Computed values

NbPd9Au2 (P4/mmm) / r²SCAN / stiffness matrix element C11: 226 GPa / stiffness matrix element C12: 174 GPa / stiffness matrix element C13: 157 GPa / stiffness matrix element C33: 227 GPa / stiffness matrix element C44: 76.6 GPa / stiffness matrix element C66: 90.6 GPa
hexagonal Bi5Ti3K (P6/mmm, No. 191) / r2SCAN+rVV10 / Ti–Bi nearest-neighbor distance: 2.88 angstrom / nearest-neighbour Ti–Ti distance: 2.88 angstrom / K–Bi nearest-neighbor distance: 3.94 angstrom
tetragonal Al5Rh2Zr (I4/mmm, No. 139) / r²SCAN / density of states at the Fermi level: 0.51 per eV per atom
rhombohedral Zn16AgCa2 (R3m, No. 160) / r²SCAN / mean Bader charge on calcium atoms: 1.36 e / mean Bader charge on silver atoms: -0.41 e / mean Bader charge on zinc atoms: -0.14 e
cubic InCo3B (Pm-3m, No. 221) / r²SCAN / d ln M/d ln V: 1.82 / modulus of hydrostatic compression: 181 GPa
monoclinic ZrCr2Li3S6 (C2/m, No. 12) / r²SCAN / V_zz at the Cr nucleus: 2.88 ×10²¹ V/m² / asymmetry parameter of the electric field gradient at Cr: 0.11 / magnitude of the Cr quadrupole coupling constant: 10.5 MHz / maximum chromium nuclear quadrupole resonance (NQR) frequency: 5.24 MHz / V_zz at the Zr nucleus: -2.93 ×10²¹ V/m² / asymmetry parameter of the electric field gradient at Zr: 0.06
monoclinic ScLaCa2Se4 (P2/m, No. 10) / r2SCAN+rVV10 / B_0: 66 GPa
hexagonal NiCo3 (P63/mmc, No. 194) / r²SCAN / average volume of cobalt atoms by Bader partitioning: 10.5 Å³ / average volume of nickel atoms by Bader partitioning: 10.9 Å³
rhombohedral ordered Mg0.8Zn0.2Se (R3m, No. 160) / r2SCAN+rVV10 / B_0: 54 GPa
rhombohedral InTlK2Cl6 (R3, No. 146) / r2SCAN+rVV10 shifted to the HSE06 gap / refractive index perpendicular to the c axis at 589 nm: 1.80 / refractive index n_c at 589 nm: 1.78
orthorhombic SnIr5Sc2 (Pbam, No. 55) / r²SCAN / stiffness matrix element C44: 148 GPa / stiffness matrix element C55: 154 GPa / stiffness matrix element C66: 73.0 GPa
monoclinic AuNiCa3 (C2/m, No. 12) / r²SCAN / calcium 3d density of states at the Fermi energy per eV per calcium atom: 0.47 / nickel 3d density of states at the Fermi energy per eV per nickel atom: 0.60 / gold 5d density of states at the Fermi energy per eV per gold atom: 0.028
rhombohedral TlNa2SbBr6 (R3, No. 146) / r2SCAN+rVV10 / computed direct band gap with SOC: 2.46 eV
trigonal Mn2Tl3LiCl8 (P-3m1, No. 164) / r2SCAN+U+rVV10 / hole effective mass m_h* in the (001) plane: 2.4 m₀ / c-axis hole mass m_h,c: 7.7 m₀
orthorhombic PtSr2H6 (Cmce, No. 64) / r²SCAN / effective electron mass in the c direction: 0.21 m₀ / electron effective mass m_e* along the b direction: 0.25 m₀ / electron effective mass along a: 1.1 m₀
rhombohedral Co8FeSc3 (R3m, No. 160) / r²SCAN / density of states at the Fermi level: 0.99 per eV per atom
rhombohedral In2Mg3Li3 (R3m, No. 160) / r²SCAN / average imaginary part of the interband relative permittivity (800–2500 nm): 10
Pt(NH3)4Cl2·4NH3 (P21/c) / r2SCAN shifted to the HSE06 gap + SOC / direct absorption edge (α = 1 μm⁻¹): 5.55 eV / computed absorption onset energy minus bandgap: 0.42 eV / direct absorption edge (α = 10 μm⁻¹): 6.30 eV / direct absorption coefficient at 589 nm: 0.00 per μm / ideal solar cell efficiency for a 0.5 μm thick absorber with direct absorption only: 0.0 %
Sn3Sb2Se6 (P-3) / r2SCAN+rVV10 / imaginary part of the interband dielectric function at 0.5 eV: 0.26 / imaginary part of the interband dielectric function at 0.75 eV: 1.6 / imaginary part of the interband dielectric function at 1 eV: 3.0 / imaginary part of the interband dielectric function at 1.25 eV: 4.3 / imaginary part of the interband dielectric function at 1.5 eV: 8.5 / imaginary part of the interband dielectric function at 2 eV: 14
orthorhombic AuZr2O (Cmcm, No. 63) / r²SCAN / V_zz at the O nucleus: 1.80 ×10²¹ V/m² / asymmetry parameter of the electric field gradient at O: 0.34 / magnitude of the O quadrupole coupling constant: 1.12 MHz / maximum oxygen nuclear quadrupole resonance (NQR) frequency: 0.328 MHz
Ta4AuC2S (P-6m2) / r²SCAN / mean Bader charge on tantalum atoms: 1.66 e / mean Bader charge on gold atoms: -1.18 e / mean Bader charge on carbon atoms: -2.05 e / mean Bader charge on sulfur atoms: -1.34 e
monoclinic Ni3Se4O10Cl2 (C2/m, No. 12) / r2SCAN+U / hole effective mass at 4 degrees from the direction perpendicular to the ab plane: 1.4 m₀ / m_h* (4° from a): 1.8 m₀ / b-axis hole effective mass: 2.3 m₀
hexagonal Ga3Ir2NiTi3 (P-62m, No. 189) / r²SCAN / stiffness matrix element C11: 327 GPa / stiffness matrix element C12: 144 GPa / stiffness matrix element C13: 121 GPa / stiffness matrix element C33: 281 GPa / stiffness matrix element C44: 105 GPa
orthorhombic Zn6Co (Cmmm, No. 65) / r²SCAN / Co–Zn nearest-neighbor distance: 2.52 angstrom / nearest-neighbour Zn–Zn distance: 2.53 angstrom